Simulation summary

Crystal  Space group  Functional  Remark  Magnetic moment per atom [μB per atom]
SrMo$_3$S$_4$  P-1  r2SCAN+rVV10  -  0.00
BiAl2Se4  P4/nnc  r2SCAN+rVV10  -  0.00
Ba12BiV7O32  Cm  DFT-r2SCAN  -  0.00
La3Y2Al3O12  Ia-3d  DFT-HSE06  -  0.00
ZnGa$_2$SnAs$_4$  I-42m  r2SCAN+rVV10  -  0.00
AgCuGaAlTe$_4$  I-4  DFT-HSE06  -  0.00
BaW$_3$ReN$_5$  P4mm  r2SCAN+rVV10  -  0.00
L10 PdCd  -  DFT-r2SCAN  -  0.00
Sc$_{10}$C$_5$Sb$_4$HF  P3m1  DFT-r2SCAN  -  0.00
BaNi5Ga3  P4/mmm  DFT-r2SCAN  -  0.00
In7AlAs8  C2  r2SCAN+rVV10  -  0.00
paramelaconite (Cu$_4$O$_3$)  -  DFT-r2SCAN  -  0.00
CaSiN$_2$  I-42d  DFT-r2SCAN  -  0.00
NH$_4$Cd$_2$ClF$_4$  Pnma  DFT-r2SCAN  -  0.00
KNi$_8$Be$_4$P$_3$  P4/mmm  DFT-r2SCAN  the magnetic order is undecided  0.04
Cd$_3$(CO$_3$)$_2$  R-3c  DFT-HSE06  -  0.00